Compound, Symmetry, Method, Magnitude of C_Q(B) [MHz], Highest-frequency B NQR line [MHz], EFG tensor eigenvalue V_zz for As [×10²¹ V/m²], EFG asymmetry parameter η at the As site, Magnitude of C_Q(As) [MHz], Highest-frequency As NQR line [MHz]
Ba2Pt6BAs, R-3m, DFT-r2SCAN, 0.581, 0.290, -3.13, 0.00, 23.5, 11.8